Computed values

DFT-PBEsol predicts that Mn3TiHfSiH3 (R3m) has a largest atom-resolved magnetic moment of 1.08 μ_B, a spontaneous magnetization of 0.00 T, a spin polarization ratio at the Fermi energy (absolute value) of 0.00 % and an energy gain of the FM state over the most stable alternative spin configuration of -7 meV per magnetic atom.
DFT-r2SCAN predicts that C1b CoMnSb has a largest atom-resolved magnetic moment of 3.69 μ_B, a spontaneous magnetization of 0.73 T, a spin polarization ratio at the Fermi energy (absolute value) of 68 % and an energy gain of the FM state over the most stable alternative spin configuration of 9 meV per magnetic atom. Measurements on it find a saturation moment per atom of 1.33 μB (C1b).
DFT-r2SCAN predicts that Ag2FeMg (P4/mmm) (remark: the magnetic order is undecided) has a largest atom-resolved magnetic moment of 2.91 μ_B, a spontaneous magnetization of 0.48 T, a spin polarization ratio at the Fermi energy (absolute value) of 30 % and an energy gain of the FM state over the most stable alternative spin configuration of 0.0 meV per magnetic atom.
DFT-r2SCAN gives InRuO4 (Pbcn) a largest atom-resolved magnetic moment of 1.40 μ_B, a spontaneous magnetization of 0.00 T and an energy gain of the FM state over the most stable alternative spin configuration of -127 meV per magnetic atom.
DFT-r2SCAN predicts that Al8RuFe6 (P4/mmm) has a largest atom-resolved magnetic moment of 2.27 μ_B, a spontaneous magnetization of 0.23 T, a spin polarization ratio at the Fermi energy (absolute value) of 17 % and an energy gain of the FM state over the most stable alternative spin configuration of -57.4 meV per magnetic atom.
DFT-PBEsol predicts that Y2Fe3Ru (R-3m) has a largest atom-resolved magnetic moment of 1.93 μ_B, a spontaneous magnetization of 0.65 T, a spin polarization ratio at the Fermi energy (absolute value) of 4 % and an energy gain of the FM state over the most stable alternative spin configuration of 45 meV per magnetic atom.
DFT-r2SCAN predicts that IrCo (P4/mmm) has a largest atom-resolved magnetic moment of 1.99 μ_B, a spontaneous magnetization of 0.00 T, a spin polarization ratio at the Fermi energy (absolute value) of 0.00 % and an energy gain of the FM state over the most stable alternative spin configuration of -66.1 meV per magnetic atom.
DFT-r2SCAN predicts that GaSc3O4 (R3) has a largest atom-resolved magnetic moment of 0.15 μ_B, a spontaneous magnetization of 0.01 T and a spin polarization ratio at the Fermi energy (absolute value) of 2 %.
DFT-r2SCAN gives PdCo2 (P-3m1) a largest atom-resolved magnetic moment of 2.03 μ_B, a spontaneous magnetization of 1.27 T, a spin polarization ratio at the Fermi energy (absolute value) of 66 % and an energy gain of the FM state over the most stable alternative spin configuration of 41 meV per magnetic atom.
r2SCAN+U gives CuSiF6 (P-1) (remark: the magnetic order is undecided) a largest atom-resolved magnetic moment of 0.85 μ_B, a spontaneous magnetization of 0.13 T and an energy gain of the FM state over the most stable alternative spin configuration of 0.0 meV per magnetic atom.
r2SCAN+rVV10 predicts that V2ZrS5 (P-1) (remark: the magnetic order is undecided) has a largest atom-resolved magnetic moment of 2.13 μ_B, a spontaneous magnetization of 0.00 T, a spin polarization ratio at the Fermi energy (absolute value) of 0.00 % and an energy gain of the FM state over the most stable alternative spin configuration of -14 meV per magnetic atom.
r2SCAN+U predicts that TiY3O6 (P21/c) (remark: the magnetic order is undecided) has a largest atom-resolved magnetic moment of 0.69 μ_B, a spontaneous magnetization of 0.09 T and an energy gain of the FM state over the most stable alternative spin configuration of 0.0 meV per magnetic atom.